Computed values

At the optB88-vdW//rev-vdW-DF2 level, MoF6 adsorbed on Mo(110) with a precoverage of 5.3 NH nm⁻² (simulation cell of 1.12 nm² in the surface plane) (remark: the same calculation in rev-vdW-DF2 missed its lab check on clean surfaces; the layer rearranges into a higher form than its reference, and a lower one may exist) shows an adsorption energy (negative if bound) of -2.80 eV and a change in adsorption energy from the clean surface (positive if weaker) of 0.01 eV.
At the a collision-limit estimate on ωB97M(2)//PBE0-D3(BJ) level, the gas-phase reaction [Al(OMe)3]2 → 2 Al(OMe)3 (remark: not checked against measurements) shows a log10 of an upper bound on the high-pressure rate constant in s⁻¹ (200 °C) of -9.4, a log10 of an upper bound on the high-pressure rate constant in s⁻¹ (300 °C) of -4.4 and a log10 of an upper bound on the high-pressure rate constant in s⁻¹ (400 °C) of -0.9.
According to rev-vdW-DF2, Re on Zr's site in free-standing monolayer 1T-ZrS2 (remark: a lower bound, as the guest's own compounds aren't counted; not checked against measurements) has a formation energy when neutral (Zr-rich, with Re from hcp Re) of 4.83 eV and a formation energy when neutral (S-rich, with Re from hcp Re) of 0.13 eV.
According to DFT-HSE06, the point defect N_O in cubic magnesia [Fm-3m] (zero net charge, N↑ − N↓ = 1) has a distance from N to Mg (the 6 nearest Mg) of 2.13 Å and a stretching force constant between N and Mg (the 6 nearest Mg) of 2.8 eV/Å².
According to HSE06 on r2SCAN geometries, an In atom (bonded to 5 O and 1 H; to 5 O without the defect; 2.04 Å from the defect) at interstitial H (charge -1; as H on metal; nearest metals In at 1.9 Å, Zn at 2.0 Å, In at 2.0 Å, Ga at 3.2 Å and In at 3.5 Å) in amorphous In-Ga-Zn-O (In:Ga:Zn = 4:1:1) (remark: such values missed their lab check, which had only other elements; a learned potential made the glass; usually not the lowest form at this charge) has a quadrupole coupling C_Q of ¹¹⁵In of 127 MHz.
At the scalar-relativistic ωB97M-V level, an isolated pair of neutral Cl and Tl atoms (lowest electronic state found, head-on collision, by centre-of-mass energy) (remark: not checked against measurements; lacks spin-orbit coupling, which matters here) shows a distance of closest approach (at 1 eV) of 1.829 Å, a distance of closest approach (at 3 eV) of 1.760 Å, a distance of closest approach (at 10 eV) of 1.607 Å, a distance of closest approach (at 30 eV) of 1.390 Å and a distance of closest approach (at 100 eV) of 1.106 Å.
At the RPBE//rev-vdW-DF2 level, the reaction RhCl(CO)* → Rh(CO)* + Cl* on Si-terminated MnP-type RhSi(011) (axes b < a < c) (remark: this method puts whole depositions too far uphill) shows a reaction energy (each species adsorbed separately) of -0.39 eV.
According to PBE0-D3(BJ)/SMD//B3LYP-D4 with no outer waters, the aqueous conversion of [Cu(C2H3N3)(H2O)2]⁺ (T-shaped, singlet, ligand bound by 1 ring N, protonated at ring N) to [Cu(C2H3N3)(H2O)]⁺ (linear, singlet, ligand bound by 1 ring N, protonated at ring N) (balanced by liquid water; ligand, in any protonation state: 1,2,3-triazole) (remark: not checked against measurements) has a standard Gibbs energy change at 25 °C of -2.5 kJ/mol.
At the rev-vdW-DF2 level, an adsorbed layer of (CH3)3CN on Si-terminated TaSi2(10-12) (simulation cell of 2.04 nm² in the surface plane) (remark: lies above a mixture of thinner and denser layers in rev-vdW-DF2) shows a work function (3.4 per nm²) of 3.47 eV and a mean Bader charge per adsorbate (3.4 per nm²) of -1.35 e.
At the RPBE//rev-vdW-DF2 level, adsorbed layer of C atoms on Al/Co-terminated CoAl(110) (simulation cell of 0.91 nm² in the surface plane) (remark: not checked against measurements; the program warned about an electronic state) shows a mean formation energy per adsorbate (8.8 per nm², against CH4(g) and H2(g)) of 2.80 eV.
At the ωB97M-V//ωB97X-D3(BJ) level, gaseous GeOI (name: iodooxogermanium) (remark: spin-contaminated) shows a change in the cation's energy on relaxing from the neutral's geometry (the cation is rearranged) of -1.73 eV.
At the rev-vdW-DF2 level, the step TaBr2* + H* → TaBr* + HBr* on Al3Ta(110) with Al termination shows a Ta-Br distance in the transition state (breaking bond) of 3.77 Å, a Br-H distance in the transition state (forming bond) of 1.48 Å, a magnitude of the transition state's imaginary frequency (rigid slab) of 32 cm-1, a net Bader charge on the adsorbate in the transition state of -0.97 e and a zero-point correction to the forward barrier of -0.02 eV.
According to PBEsol on HSE06 geometries, a nearest-neighbor V_Ga–O_N pair in wurtzite gallium(III) nitride (charge +1, spin 3/2, about Cs symmetry, nucleus: Ga with 4 N at 1.93 to 1.95 Å, 1.93 Å from the atom with the most spin) (remark: a state with opposed spins is lower; the ground state is unsure; the isotropic part lacks core polarization) has an isotropic ⁶⁹Ga hyperfine coupling a of -29.0 MHz and an axial ⁶⁹Ga hyperfine coupling b (A∥ = a + 2b) of 0.60 MHz.
According to RPBE, S on N's site in theta-TaN [P-6m2] (remark: not checked against measurements) has a lowest principal value of the elastic dipole (positive if it expands the crystal) of 18.0 eV, a middle principal value of the elastic dipole (positive if it expands the crystal) of 18.0 eV and a highest principal value of the elastic dipole (positive if it expands the crystal) of 19.6 eV.
According to r2SCAN+rVV10, a freestanding (110)-oriented cubic Fm-3m HfO2 thin film with a thickness of 8 cation layers (uncovered surfaces) (remark: not checked against measurements; the film left that phase as it relaxed, and what it became depends on the search) has an excess stress per face along the cell's 5.04 Å edge (positive if tensile) of -12.14 N/m, an excess stress per face perpendicular to the cell's 5.04 Å edge (positive if tensile) of 9.25 N/m and a magnitude of the shear excess stress per face along the cell's 5.04 Å edge of 0.05 N/m.
According to HSE06 on r2SCAN geometries, a Ga atom (bonded to 4 O; 3.54 Å from the defect) at interstitial H (charge -1; as H on metal; nearest metals In at 1.9 Å, In at 2.0 Å, Ga at 2.6 Å, In at 2.9 Å and Ga at 3.4 Å) in amorphous In-Ga oxide (In:Ga = 1:1) (remark: such values missed their lab check; a learned potential made the glass; usually not the lowest form at this charge; includes a lasting rearrangement of the glass) has a quadrupole coupling C_Q of ⁷¹Ga of 27.5 MHz.